[r2SCAN] Ca2NbPt3Ge4 in P-4m2: Im ε_inter at ħω = 3 eV = 8.7, Im ε_inter at ħω = 5 eV = 8.2